DFT results

CsCuO2 [Cmcm] / r²SCAN / calculated EP at the smallest direct gap 0.00 eV